Computed values

| Crystal | System | Method | Remark | Rigid-band EV − EF of the undoped host at the same hole density [eV] | N(EF) of the undoped host with rigid bands at the same hole concentration [per eV per cm³] |
|---|---|---|---|---|---|
| Cd-doped InSb (F-43m, 9.0×10²⁰ cm⁻³, 6.25% of In sites substituted) | ordered doping with neutral centers, lattice parameters constrained to undoped r2SCAN+rVV10 values, excluding spin-orbit coupling | HSE06 on r2SCAN geometries | not checked against measurements | 0.313 | 4.7e+21 |
| Be-doped BAs (F-43m, 6.25% of B sites substituted, 2.3×10²¹ cm⁻³) | periodic dopants in charge state q = 0, undoped lattice parameters from r2SCAN, w/o SOC | r²SCAN | not checked against measurements | 0.596 | 6.4e+21 |